Calculated properties

compound & symmetry & theory & result \\
\hline
Zr$_{2}$Mg & C2/m, #12 & GGA-PBEsol & unit-cell edge length a 5.508 Å; cell length b 3.196 Å; c-axis lattice parameter 7.943 Å; mass density 5.050 g/cm³; average distance from each atom to its closest neighbor 3.097 Å; mean bond length at the Zr site for 12-fold coordination 3.163 Å \\
Cs2K2Mg4SbAs3 & I4mm & HSE & unit-cell edge length a 6.606 Å; c-axis lattice parameter 17.09 Å; mass density 3.506 g/cm³; average distance from each atom to its closest neighbor 3.024 Å \\
Zn$_{2}$MgSe$_{2}$Te & Cmc2$_{1}$, #36 & r²SCAN & unit-cell edge length a 4.180 Å; cell length b 21.66 Å; c-axis lattice parameter 6.857 Å; mass density 4.715 g/cm³; average distance from each atom to its closest neighbor 2.512 Å \\
PdBaGeSi2 & I4mm & r²SCAN & unit-cell edge length a 4.457 Å; c-axis lattice parameter 10.39 Å; mass density 5.997 g/cm³; average distance from each atom to its closest neighbor 2.673 Å \\